First-principles data

Calculations on the reaction [C5H13O2Si]* + Ru(dmbd)(CO)3 → [C5H13O2Si]Ru(dmbd)(CO)2* + CO (Ru(dmbd)(CO)3 = tricarbonyl(2,3-dimethylbutadiene)ruthenium) at a full inhibitor layer of trimethoxy(propyl)silane (bound by Si(nPr)(OMe)3 + H* → SiC5H13O2* + CH4O; 2.8 per nm²), less one molecule per cell, on amorphous SiO2 with 4.1 OH per nm² (1.45 nm² cell, gas at 10 Pa) with transition-state theory on optB88-vdW//r²SCAN+rVV10 (remark: not checked against measurements; an unconfirmed saddle; one patch of a glass that a learned potential made; the slab has a lower form; with estimated vibrations) yield a log10 of the net rate per site in s⁻¹, ignoring competing reactions (150 °C) of -14.4, a log10 of the net rate per site in s⁻¹, ignoring competing reactions (250 °C) of -12.3 and a log10 of the net rate per site in s⁻¹, ignoring competing reactions (350 °C) of -10.9.